transition-state theory on HSE06-D3(BJ)//r2SCAN+rVV10 gives the reaction F* + RuO4 → RuO4F* (bound by one of its O in the place of that F) on amorphous Al2O3 with 7.2 F per nm² (1.11 nm² cell, gas at 10 Pa) (remark: r2SCAN+rVV10 missed its lab check on sticking probabilities; one patch of a glass that a learned potential made; the slab has a lower form) a k$_B$ T² d ln k/dT for the reaction from the adsorbed state at 250 °C of 1.09 eV, a log10 k$_{fwd}$ (k$_{fwd}$ in s⁻¹, adsorbed reactant) at 250 °C of 1.6, a log10 of the rate constant of the reverse reaction in s⁻¹ at 250 °C of 10.2 and a log₁₀ of the forward reaction rate per surface site (s⁻¹) at 250 °C, back reaction ignored of -2.5.
transition-state theory on rev-vdW-DF2//r2SCAN+rVV10 gives the reaction O-H* + Si(nPr)(OMe)3 → O-Si(nPr)(OMe)2* + MeOH (Si(nPr)(OMe)3 = trimethoxy(propyl)silane) on amorphous SiO2 with 4.1 OH per nm² (1.45 nm² cell, gas at 10 Pa) (remark: this method missed its lab check on sticking probabilities; one patch of a glass that a learned potential made; the slab has a lower form) a k$_B$ T² d ln k/dT for the reaction from the adsorbed state at 250 °C of 1.25 eV, a log10 k$_{fwd}$ (k$_{fwd}$ in s⁻¹, adsorbed reactant) at 250 °C of -0.1, a log10 of the rate constant of the reverse reaction in s⁻¹ at 250 °C of 1.4 and a log10 of the probability of reaction per gas-surface collision at 250 °C of -8.6.
transition-state theory on rev-vdW-DF2//r2SCAN+rVV10 predicts that the reaction O-H* + HfCl4 → O-HfCl3* + HCl at a full inhibitor layer of (dimethylamino)trimethylsilane (bound by SiMe3(NMe2) + H* → SiC3H9* + C2H7N; 2.7 per nm²), less one molecule per cell, on amorphous MoO$_3$ with 4.1 OH/nm² (model of the native oxide on Mo) (1.46 nm² cell, gas at 10 Pa) (remark: not checked against measurements; a surface atom is drawn up, over an unknown barrier; an unconfirmed saddle; one patch of a glass that a learned potential made; with estimated vibrations) has a k$_B$ T² d ln k/dT for the reaction from the adsorbed state at 250 °C of 0.58 eV, a log10 k$_{fwd}$ (k$_{fwd}$ in s⁻¹, adsorbed reactant) at 250 °C of 7.5, a log10 of the rate constant of the reverse reaction in s⁻¹ at 250 °C of 12.2 and a log10 of the probability of reaction per gas-surface collision at 250 °C of -0.8.
transition-state theory on rev-vdW-DF2//r2SCAN+rVV10 predicts that the reaction Ru(acac)2(CO)2 → Ru(acac)2(CO)* + CO* (Ru(acac)2(CO)2 = bis(acetylacetonato)dicarbonylruthenium) at a full inhibitor layer of (dimethylamino)trimethylsilane (bound by SiMe3(NMe2) → SiC5H14N* + ½ H2; 1.9 per nm²) on bare Ru(0001) surface (1.57 nm² cell, gas at 10 Pa) (remark: not checked against measurements; a lower path may exist; from a constrained structure, not a true saddle; the inhibitors move aside, over an unknown barrier; the top may be a constrained point on the way into the layer; with estimated vibrations) has a k$_B$ T² d ln k/dT for the reaction from the adsorbed state at 250 °C of 1.28 eV, a log10 k$_{fwd}$ (k$_{fwd}$ in s⁻¹, adsorbed reactant) at 250 °C of 1.4, a log10 of the rate constant of the reverse reaction in s⁻¹ at 250 °C of 0.9 and a log₁₀ of the forward reaction rate per surface site (s⁻¹) at 250 °C, back reaction ignored of -5.9.